Task: estimate the r2SCAN result for Ga₂AgY [No. 63].
Answer: PDOS(EF) of yttrium 4d orbitals per eV per atom of Y 0.66, PDOS(EF) of silver 4d orbitals per eV per atom of Ag 0.083, PDOS(EF) of gallium 4s orbitals per eV per atom of Ga 0.045 and PDOS(EF) of gallium 4p orbitals per eV per atom of Ga 0.26

Task: estimate the r2SCAN result for Sn₂Sc₆O [No. 225].
Answer: average Bader volume per Sc atom 14.4 Å³, average Bader volume per Sn atom 39.5 Å³ and average Bader volume per O atom 12.7 Å³

Q: What does r2SCAN give for Au₂PdCa [No. 123]?
A: The bare Drude plasma energy is 5.36 eV, the smallest eigenvalue of the unscreened plasma frequency tensor is 4.15 eV, the −ε1/ε2 at 633 nm is 0.90, the solar absorptivity of the opaque material is 35 %, the visible light transmittance of a 10 nm film is 41 % and the width of the hyperbolic region is 0.00 eV.

Task: estimate the r2SCAN+rVV10 result for SnPtTe₄ [No. 10].
Answer: mean ε2 over 800–2500 nm (interband only, no Drude term) 29